Computed values

At the r²SCAN level, an O atom (bonded to 1 In, 1 Ga and 1 Zn; 2.83 Å from the defect) at an O vacancy holding one H (charge -1; as H on metal; the missing O was bonded to 2 Ga and 1 Zn; nearest metals Zn at 1.6 Å, Ga at 1.8 Å, Ga at 1.9 Å, Zn at 3.2 Å and In at 3.3 Å) in glassy InGaZnO4 (remark: not checked against measurements; a learned potential made the glass; it may ionize in a larger cell; metals trap two of the electrons, and in HSE06 such forms are almost never as stable as charge +1; without the cell's charged background, about 0.2 eV higher per unit of positive charge; with the core hole its sign may differ) shows an initial-state contribution to the O 1s binding energy shift from the average over O atoms in the defect-free film of -0.24 eV and an initial-state O 1s core-level binding energy shift relative to the same atom in the defect-free structure of -0.17 eV.